Computed values

Compound	Symmetry	Theory	Mean distance from the Zr site to its 6 nearest neighbours [Å]
ordered ZrS₁.₅Se₀.₅	Pm, no. 6	r2SCAN+D3(BJ)	2.616
Sn₃ZrSe₈	P2/m, no. 10	r2SCAN+D3(BJ)	2.705
ordered Hf₀.₅Zr₀.₅GeO₄	Cm, no. 8	HSE	2.081
Zr₂HfO₆	Cm, no. 8	r²SCAN	2.106
CsLiZrBr4Cl2	C2	r²SCAN	2.586